crystal	space group	method	atomic volume [Å³ per atom]
Zr4NiPd11	Amm2	DFT-r2SCAN	15.8